We ran r²SCAN on a Zn atom (neighbours O at 1.94, 1.94, 2.06, 2.14 and 2.35 Å; nearest metal Zn at 2.95 Å; 2.51 Å from the defect) at interstitial H (charge +1; as a hydroxyl; nearest metals Zn at 2.4 Å, Zn at 2.4 Å, Zn at 2.5 Å, Zn at 2.6 Å and Zn at 2.8 Å) in amorphous GaZnO_x (Ga/Zn = 1/5) (remark: not checked against measurements; a learned potential made the glass; includes a lasting rearrangement of the glass; without the cell's charged background, about 0.2 eV higher per unit of positive charge; with the core hole its sign may differ) and found that its initial-state Zn 1s core-level binding energy shift relative to the Zn average in the defect-free film is -0.54 eV and its ΔEB(Zn 1s, initial state) with respect to the same site in the defect-free cell is -0.54 eV.
We ran LAK + defect scattering theory on O substituting for Ru in an off-center position in Ru2Si (space group Pnma) (Ru (4c), 1NN: Si, 2.44 Å) (remark: not checked against measurements) and found that its direction-averaged residual resistivity per atomic percent in the dilute limit is 58.6 μΩ cm per at.%.
When an In atom (neighbours O at 2.05, 2.07, 2.09, 2.24 and 2.47 Å; nearest metal In at 3.13 Å) in amorphous InZnO_x (In/Zn = 5/1) (defect-free, melt-quenched sample 7) is calculated with LAK ΔSCF on r2SCAN geometries (remark: not checked against measurements; a learned potential made the glass), the ΔEB(In 3d) with respect to the pristine-film In average is 0.28 eV.
When a N-on-B antisite defect in BN (space group F-43m) (charge -1, spin 1/2, about Cs symmetry, nucleus: N with 4 B at 1.54 to 1.57 Å, 2.38 Å from the atom with the most spin, mean of 2 alike) is calculated with r2SCAN on HSE06 geometries (remark: in a test radical the isotropic part was over 25% off the all-electron value), the isotropic hyperfine parameter A_iso of ¹⁴N is 8.56 MHz and the axial part b of the ¹⁴N hyperfine interaction (A∥ = a_iso + 2b) is 1.12 MHz.
When a defect pair of a N dopant on an O site and a Si dopant on a Ge site in tetragonal GeO2 (charge 0, spin 1/2, about C2v symmetry, nucleus: Ge with 6 O at 1.88 to 1.93 Å, 4.41 Å from the atom with the most spin) is calculated with PBEsol on HSE06 geometries, the CQ(⁷³Ge) is 15.7 MHz and the atomic spin population (Voronoi partitioning) is -0.001 electrons.
We ran PBEsol on r2SCAN geometries on a Pd dopant on a Pt site in Al2Pt (space group Fm-3m) (remark: not checked against measurements) and found that its heat of solution of palladium (references: bulk Pd and bulk Pt) is 0.77 eV.
We ran HSE on a defect pair of an Al dopant on a Zn site and the O self-interstitial in ZnGaInO4 (space group P2/m) (ordered-cation model, N↑ − N↓ equivalent to 0 μB at q = +1 and 1 μB at q = 0, q = +1 not in its lowest-energy configuration but a metastable one) (remark: a lower electronic state was found; one charge is never the lowest (negative U); one vibration describes it poorly; such barriers missed their lab check, and real ones can be far lower) and found that its classical activation energy for hole capture at charge 0, from the CC diagram is 0.09 eV.
When S-doped SiGe (F-43m, 7.3×10²⁰ cm⁻³, 3.12% of Ge sites substituted) (chemically ordered alloy, ordered neutral dopants, lattice constants fixed at pristine r2SCAN values, dopant site symmetry -43m, SOC neglected) is calculated with r²SCAN (remark: not checked against measurements; another form is close in energy, and other methods may prefer it; its carriers are neither clearly free nor bound; the conduction band edge is ill-defined), the energy of the lowest split conduction-band-edge level in the doped crystal relative to the undoped edge is -0.251 eV, the unfolded spectral weight of the lowest component of the split conduction band minimum is 51 %, the change in energy on doping of the second-lowest level arising from the conduction band edge splitting is 0.013 eV, the spectral weight of the second-lowest level of the split conduction band edge is 15 %, the dopant-induced energy shift of the third-lowest level arising from conduction-band-edge splitting is 0.231 eV and the SW of the third-lowest conduction-band-edge sublevel is 32 %.
We ran r2SCAN+rVV10 on Hf(NMe2)4 adsorbed on InP(100)-(2×2), ending in P dimers with one H each (coverage 0.72 × 10¹⁴ cm⁻², molecular state) and found that its sum of the net atomic Bader charges over the adsorbate is -0.04 e and its adsorption-induced change in vacuum level, ΔE_vac is 0.02 eV.
When gaseous NiH2 (name: nickel dihydride) is calculated with binary-encounter-Bethe (BEB) theory on G0W0 levels//ωB97X-D3(BJ) (remark: not checked against measurements; a ground state's spin is unsure), the ionization rate constant Kiz for Maxwellian electrons at Te = 2 eV is 1.2e-16 m³/s, the ionization rate constant Kiz for Maxwellian electrons at Te = 3 eV is 1e-15 m³/s, the ionization rate constant Kiz for Maxwellian electrons at Te = 5 eV is 6.2e-15 m³/s and the ionization rate constant Kiz for Maxwellian electrons at Te = 10 eV is 3e-14 m³/s.
When oxygen interstitial near the interface between orthorhombic Hf0.5Zr0.5O2(100) and amorphous SiO2 (in a-SiO2, 1.2 Å from interface 1, nearest neighbours 1 O + 1 Si (q = +2) and 1 Hf + 1 Si (q = -2)) is calculated with HSE (remark: one site in one model; includes a wider rearrangement of the stack; the defect moves or rebonds away from this site; its depth differs with its charge; this method missed its lab check; includes rebonding), the ΔQ (+2/+1) is 24.8 amu^½ Å.
When the O atom (of those within 4 Å) whose 1s level changes most at interstitial H (charge -1) in amorphous In-Ga-Zn oxide (In:Ga:Zn = 2:1:1) is calculated with HSE06 on r2SCAN geometries (remark: such values missed their lab check; a learned potential made the glass; some sites aren't minima in HSE06; some sites include a lasting rearrangement of the glass; most sites probably have a lower form), the magnitude of the ¹⁷O quadrupole coupling constant C_Q (e²qQ/h), mean of 4 sites bonded to 1 In, 1 Ga and 1 Zn is 4.73 MHz.
When the reaction Si3H8* → SiH3SiHSiH3* + H* on Si-terminated IrSi(011) (axes b < a < c) precovered with 5.1 F per nm² (1.57 nm² cell) is calculated with r2SCAN+rVV10//rev-vdW-DF2 (remark: the same calculation in rev-vdW-DF2 missed its lab check on clean surfaces' barriers; a bond is so stretched that an adsorbate may be little more than its pieces; an adsorbed state may be short-lived; the saddle is mainly another motion than the bond's breaking), the reverse activation barrier from the separately adsorbed products is 2.52 eV.
When GaMe3 adsorbed on Ge(100)-(2×1), with one SH and one H on each dimer, and every SH on the same side of the row (coverage 0.78 × 10¹⁴ cm⁻², molecular state) is calculated with ωB97M-V//r2SCAN+rVV10 (remark: not checked against measurements; at best metastable, as a reacted form is lower in r2SCAN+rVV10), the adsorption energy (negative if bound) is -0.62 eV.
When cleavage on the (111) plane of Ni3Si (space group Pm-3m) (L12 structure, cut between atomic planes 2.00 Å apart, with Ni and Si outermost on both sides) is calculated with r²SCAN (remark: r2SCAN probably overstates the clean faces' magnetism), the largest site magnetic moment with the two halves pulled rigidly apart by 0.45 Å is 0.11 μ_B, the largest site magnetic moment with the two halves pulled rigidly apart by 0.6 Å is 0.10 μ_B, the largest site magnetic moment with the two halves pulled rigidly apart by 2.6 Å is 0.27 μ_B, the largest site magnetic moment with the two halves pulled rigidly apart by 3.6 Å is 0.29 μ_B and the largest site magnetic moment with the two halves moved rigidly far apart is 0.29 μ_B.
When a P dopant on a Mg site in Al2MgO4 spinel (space group Fd-3m) is calculated with HSE, the highest thermodynamically stable charge state is 3 e and the lower end of the stable charge-state range is -1 e.
We ran rev-vdW-DF2//r2SCAN+rVV10 on the reaction O-H* + Sn(tBu)(NMe2)3 → O-Sn(tBu)(NMe2)2* + HNMe2 (first ligand exchange) on hydroxylated rutile SnO2(110) at terminal and bridging OH coverages of 4.7 and 4.7 per nm² (periodic surface cell, 1.29 nm²) (remark: r2SCAN+rVV10 missed its lab check on barriers; no saddle was found; sensitive to the slab's thickness; the barrier from the intact adsorbed state is unknown) and found that its overall energy barrier including desorption (largest rise from any state to a later one) is 0.76 eV.
When an In atom (with a share of the trapped electrons; neighbours O at 2.10, 2.24, 2.28 and 2.46 Å; nearest metal Ga at 2.62 Å; 2.2 Å from the defect) at an O vacancy holding one H (charge -1; as H on metal; the missing O was bonded to 3 In and 1 Ga; nearest metals Ga at 1.8 Å, In at 2.2 Å, In at 2.4 Å, In at 2.5 Å and Ga at 3.4 Å) in amorphous In-Ga-Zn oxide (In:Ga:Zn = 2:1:2) is calculated with HSE06 ΔSCF on r2SCAN geometries (remark: not checked against measurements; a learned potential made the glass; it may ionize in a larger cell; metals trap two of the electrons, and in HSE06 such forms are almost never as stable as charge +1; without the cell's charged background, about 0.2 eV higher per unit of positive charge), the ΔEB(In 3d) with respect to the pristine-film In average is -0.43 eV.
When the wet-etch reaction in which HF in water breaks the Si-Si bond of silicon modeled as a Si(OH)3-Si(SiH3)3 cluster (associative attack at 1 molar etchant, with 3 more water molecules included explicitly) is calculated with ωB97M-V/SMD//B3LYP-D4 (remark: this method missed its lab check; the change with temperature is unreliable), the largest free energy barrier at 80 °C measured from the reactants or any preceding minimum is 62.6 kJ mol⁻¹ and the lg(k/s⁻¹) per bond from Eyring theory at 80 °C and c(etchant) = 1 mol/L is 3.6.
When Ge on Ga's site next to Zn on Ga's site in β-Ga2O3 (space group C2/m) (charge +1, spin 1/2, on the Ga site with 4 O at a mean 1.84 Å and the Ga site with 4 O at a mean 1.84 Å, about C1 symmetry, nucleus: Zn with 4 O at 1.87 to 2.01 Å, part of the defect, 2.01 Å from the atom with the most spin) is calculated with PBEsol on HSE06 geometries, the ⁶⁷Zn electric quadrupole coupling e²qQ/h is -22.5 MHz and the atomic spin population (Voronoi partitioning) is 0.016 electrons.
We ran HSE on a W dopant on a Si site in zinc-blende SiGe (an ordered alloy, charge 0, spin 1, about Td symmetry, nucleus: Si with 4 Ge at 2.40 Å, 3.95 Å from the atom with the most spin, mean of 12 alike) and found that its atomic spin population (Voronoi partitioning) is 0.015 electrons, its spin-up minus spin-down s occupation in the atom's PAW sphere is 0.004 electrons and its spin-up minus spin-down p occupation in the atom's PAW sphere is 0.006 electrons.
We ran r2SCAN+rVV10 on the reaction O-InCl2* + H2O → O-InCl(OH)* + HCl (co-reactant's ligand exchange; following O-H* + InCl3 → O-InCl2* + HCl; the grafted In is bonded to one O and one OH of the surface) on hydroxylated bixbyite In2O3(111) with 3.4 bridging OH/nm² (periodic surface cell, 1.78 nm²) (remark: the saddle may be that of another motion) and found that its TS distance between the H and Cl atoms that become bonded is 1.29 Å, its TS distance between the In and O atoms that become bonded is 2.04 Å, its TS bond length of the O–H bond that is cleaved is 2.57 Å, its TS bond length of the In–Cl bond that is cleaved is 4.20 Å and its lower limit of the transition-state imaginary frequency is 292 cm^-1.
We ran r2SCAN with half a core hole on an O atom (of a hydroxyl; neighbours Ga at 1.98 Å (which has 5 O), Ga at 2.10 Å (5 O), In at 2.14 Å (6 O); H at 1.005 Å; 1.01 Å from the defect) at interstitial H (charge +1; as a hydroxyl; nearest metals Ga at 2.5 Å, Ga at 2.6 Å, In at 2.7 Å, In at 2.8 Å and In at 2.9 Å) in amorphous InGaO_x (In/Ga = 2/1) (broadening of 1 eV, energy axis shifted so the ZnO peak matches experiment) (remark: such values missed their lab check; a learned potential made the glass) and found that its oxygen K-edge XAS onset (0.25 Mb cross-section threshold) is 533.93 eV, its O K-edge XAS intensity-weighted average energy (IWAE, 528–548 eV) is 540.63 eV, its O K-edge XAS peak position (1st of 3 peaks) is 535.8 eV, its O K-edge XAS peak position (peak 2 of 3) is 539.5 eV and its E_peak (O K-edge absorption, peak 3 of 3) is 541.7 eV.
We ran r²SCAN on an O atom (bonded to 2 In and 1 Zn; 2.79 Å from the defect) at an O vacancy (charge +2; the missing O was bonded to 3 In and 1 Zn; nearest metals In at 2.5 Å, In at 2.6 Å, Zn at 2.7 Å, In at 2.9 Å and In at 3.4 Å) in amorphous In-Ga-Zn oxide (In:Ga:Zn = 3:1:1) (remark: not checked against measurements; a learned potential made the glass; without the cell's charged background, about 0.2 eV higher per unit of positive charge; with the core hole its sign may differ) and found that its initial-state O 1s core-level binding energy shift relative to the O average in the defect-free film is -0.11 eV and its ΔEB(O 1s, initial state) with respect to the same site in the defect-free cell is 0.01 eV.